Compound  System  Theory  Remark  Result
bare W(110) surface  reaction AlCl3 → AlCl2* + Cl* at a full inhibitor layer of aniline (bound by aniline → C6H6N* + ½ H2; 2.0 per nm²), less one molecule per cell,, in-plane cell area 1.48 nm²  rev-vdW-DF2//r2SCAN+rVV10  not checked against measurements  saddle-point energy relative to the isolated reactants -2.81 eV; ΔE‡ (from the adsorbed state) 0.00 eV; reaction energy from the separated reactants to the adsorbed products -3.07 eV
bare Ru(0001) surface  reaction [C5H6O2]H* + Ti(NMe2)4 → [C5H6O2]Ti(NMe2)3* + HNMe2 (Ti(NMe2)4 = tetrakis(dimethylamido)titanium) at a full inhibitor layer of acetylacetone (enol) (bound by Hacac → C5H7O2* + ½ H2; 2.5 per nm²), in-plane cell area 1.57 nm²  r2SCAN+rVV10  not checked against measurements  saddle-point energy relative to the isolated reactants -0.34 eV; ΔE‡ (from the adsorbed state) 0.58 eV; reaction energy from the separated reactants to the adsorbed products -0.83 eV; E(separated products) − E(separated reactants) -0.48 eV